Q: What does r²SCAN+U give for SrCaCuF₆ (C2/c)?
A: The Vzz at the Sr nucleus is 3.16 ×10²¹ V/m², the (Vxx − Vyy)/Vzz at the Sr site is 0.63, the magnitude of CQ(Sr) is 23.3 MHz, the highest Sr NQR frequency is 3.76 MHz, the Vzz at the Ca nucleus is 2.48 ×10²¹ V/m² and the (Vxx − Vyy)/Vzz at the Ca site is 0.35.

Q: What does DFT-r2SCAN give for K₂NaV₅O₁₄·5H₂O (P1̄)?
A: The Vzz at the Na nucleus is -0.77 ×10²¹ V/m², the (Vxx − Vyy)/Vzz at the Na site is 0.17, the magnitude of CQ(Na) is 1.94 MHz and the highest Na NQR frequency is 0.976 MHz.

Q: What does DFT-r2SCAN give for TlAgV₂O₆ (C2/c)?
A: The Vzz at the Tl nucleus is -8.82 ×10²¹ V/m², the (Vxx − Vyy)/Vzz at the Tl site is 0.13, the Vzz at the Ag nucleus is 3.49 ×10²¹ V/m², the (Vxx − Vyy)/Vzz at the Ag site is 0.47, the Vzz at the V nucleus is -3.82 ×10²¹ V/m² and the (Vxx − Vyy)/Vzz at the V site is 0.38.

Q: What does r²SCAN+rVV10 give for Rb₂GaAlS₄ (Fddd)?
A: The Vzz at the Rb nucleus is 3.33 ×10²¹ V/m², the (Vxx − Vyy)/Vzz at the Rb site is 0.35, the magnitude of CQ(Rb) is 10.8 MHz, the highest Rb NQR frequency is 5.49 MHz, the Vzz at the Ga nucleus is -1.85 ×10²¹ V/m² and the (Vxx − Vyy)/Vzz at the Ga site is 0.25.

Q: What does r²SCAN+rVV10 give for Ni₃Bi₂Te₂ (C2/m)?
A: The Vzz at the Te nucleus is -10.2 ×10²¹ V/m² and the (Vxx − Vyy)/Vzz at the Te site is 0.37.

Q: What does DFT-r2SCAN give for CsAg₂Hg₂F₇ (I4/mmm)?
A: The Vzz at the Cs nucleus is -3.29 ×10²¹ V/m², the (Vxx − Vyy)/Vzz at the Cs site is 0.00, the magnitude of CQ(Cs) is 0.273 MHz, the highest Cs NQR frequency is 0.059 MHz, the Vzz at the Ag nucleus is 2.85 ×10²¹ V/m² and the (Vxx − Vyy)/Vzz at the Ag site is 0.00.

Q: What does DFT-r2SCAN give for SrZnPoO₅ (C2/c)?
A: The Vzz at the Sr nucleus is 12.9 ×10²¹ V/m², the (Vxx − Vyy)/Vzz at the Sr site is 0.06, the magnitude of CQ(Sr) is 95.1 MHz, the highest Sr NQR frequency is 15.8 MHz, the Vzz at the Zn nucleus is 2.87 ×10²¹ V/m² and the (Vxx − Vyy)/Vzz at the Zn site is 0.19.

Task: estimate the DFT-r2SCAN result for Rb₂AlH₅ (P4/mmm).
Answer: Vzz at the Rb nucleus -4.07 ×10²¹ V/m², (Vxx − Vyy)/Vzz at the Rb site 0.66, magnitude of CQ(Rb) 13.1 MHz, highest Rb NQR frequency 7.03 MHz, Vzz at the Al nucleus 3.67 ×10²¹ V/m² and (Vxx − Vyy)/Vzz at the Al site 0.00